{"formula": "P-doped amorphous SiO2 (PSG) with eight Si atoms for every P atom (simulation cell Si32P4O74)", "case": "reaction P-O + HBr → P-Br + H-O of one molecule with one P-O bond, at a single typical bond 1.56 Å long, where the attacked phosphorus has 4 P–O bonds and the leaving oxygen has 1 O–P and 1 O–Si bonds 127° apart", "xc": "PBE0-D3(BJ) on r2SCAN+rVV10 geometries", "remark": "the glass is a bond-switching model; the highest of 2 saddles; a higher saddle may lie on the way", "calculated Γ-point band gap of the cell at the transition state [eV]": 7.09}
{"formula": "Y2O3 (amorphous)", "case": "reaction Y-O + NH3 → Y-NH2 + H-O of one molecule with one Y-O bond, one typical site: 2.21 Å bond, attacked Y with 6 O neighbors, leaving O with 4 Y neighbors, angles to the bond 94°, 106° and 132°", "xc": "r2SCAN+rVV10", "remark": "a learned potential made the glass; the highest of 2 saddles; the attacked bond doesn't fully break", "calculated Γ-point band gap of the cell at the transition state [eV]": 3.81}
{"formula": "Si30B8O72 model of borosilicate glass with four B for every 15 Si", "case": "reaction B-O + H2 → B-H + H-O of one molecule with one B-O bond, for cleavage of an individual 1.37 Å B–O bond chosen for a low-lying transition state, target B bearing 3 O, departing O shared by 1 B and 1 Si, bridging angle 125°", "xc": "r2SCAN+rVV10", "remark": "the glass is a bond-switching model", "calculated band gap at Γ of the host cell before the molecule is added [eV]": 6.20, "calculated Γ–Γ gap of the periodic cell at the reactant-complex geometry [eV]": 6.24}
{"formula": "CaMgSi2O6 (amorphous)", "case": "reaction Ca-O + NH3 → Ca-NH2 + H-O of one molecule with one Ca-O bond, one 2.31 Å site chosen for low transition-state and product energies, attacked Ca having 6 O nearest neighbours, leaving O having 1 Si and 2 Ca, at angles of 108° and 132° to the bond", "xc": "PBE0-D3(BJ) on r2SCAN+rVV10 geometries", "remark": "a learned potential made the glass; the attacked bond doesn't fully break", "calculated Γ-point band gap of the cell at the transition state [eV]": 5.62, "calculated Γ-point band gap of the product supercell [eV]": 5.61}
{"formula": "ZnSnO3 (amorphous)", "case": "reaction Zn-O + NH3 → Zn-NH2 + H-O of one molecule with one Zn-O bond, single site picked for low TS energy, d(Zn–O) = 1.92 Å, attacked Zn coordination 4 O, leaving O coordination 2 Zn + 1 Sn, angles to the bond at that O = 123°, 125°", "xc": "r2SCAN+rVV10", "remark": "a learned potential made the glass; the attacked bond doesn't fully break", "calculated Γ-point band gap of the cell at the transition state [eV]": 1.27, "calculated Γ-point band gap of the product supercell [eV]": 1.20}
{"formula": "amorphous Ta3N5", "case": "reaction Ta-N + NH3 → Ta-NH2 + H-N of one molecule with one Ta-N bond, at one 2.04 Å bond picked as typical, with the attacked Ta bonded to 6 N, and the leaving N to 4 Ta at angles of 99°, 112° and 127° to the bond", "xc": "r2SCAN+rVV10", "remark": "a learned potential made the glass; the attacked bond doesn't fully break", "calculated Γ-point band gap of the cell at the transition state [eV]": 1.59, "calculated Γ-point band gap of the product supercell [eV]": 1.68}
{"formula": "MgAl2O4 (amorphous)", "case": "reaction Al-O + HF → Al-F + H-O of one molecule with one Al-O bond, one representative bond, r = 1.77 Å, attacked atom Al (neighbors O ×4), leaving atom O (neighbors Al ×1, Mg ×3, angles to the bond 104°/115°/128°)", "xc": "PBE0-D3(BJ) on r2SCAN+rVV10 geometries", "remark": "a learned potential made the glass", "calculated band gap at Γ of the host cell before the molecule is added [eV]": 6.06}
{"formula": "InGaZnO4 (amorphous)", "case": "reaction Zn-O + HCl → Zn-Cl + H-O of one molecule with one Zn-O bond, one representative bond, r = 1.95 Å, attacked atom Zn (neighbors O ×4), leaving atom O (neighbors Zn ×2, In ×2, angles to the bond 93°/93°/127°)", "xc": "PBE0-D3(BJ) on r2SCAN+rVV10 geometries", "remark": "a learned potential made the glass; the molecule falls apart with no barrier; the attacked bond doesn't fully break", "calculated Γ-point band gap of the product supercell [eV]": 3.32}
{"formula": "SiO2 (amorphous, ordinary density, from bond switching)", "case": "reaction Si-O + H2 → Si-H + H-O of one molecule with one Si-O bond, for one representative 1.62 Å Si–O bond, attacked Si coordinated by 4 O, leaving O by 2 Si, Si–O–Si angle 127°", "xc": "PBE0-D3(BJ) on r2SCAN+rVV10 geometries", "remark": "the glass is a bond-switching model", "calculated band gap at Γ of the host cell before the molecule is added [eV]": 8.31, "calculated Γ–Γ gap of the periodic cell at the reactant-complex geometry [eV]": 8.37, "calculated Γ-point band gap of the cell at the transition state [eV]": 7.08, "calculated Γ-point band gap of the product supercell [eV]": 7.96}
{"formula": "amorphous SiOCN with 11% H (modelled as Si40O40N18C10H14)", "case": "reaction Si-O + CH3OH → Si-OCH3 + H-O of one molecule with one Si-O bond, at one 1.6 Å bond picked as typical, with the attacked Si bonded to 3 O and 1 C, and the leaving O to 2 Si at an angle of 120° to the bond", "xc": "PBE0-D3(BJ) on r2SCAN+rVV10 geometries", "remark": "the glass is a bond-switching model; the attacked bond doesn't fully break", "calculated Γ-point band gap of the product supercell [eV]": 6.23}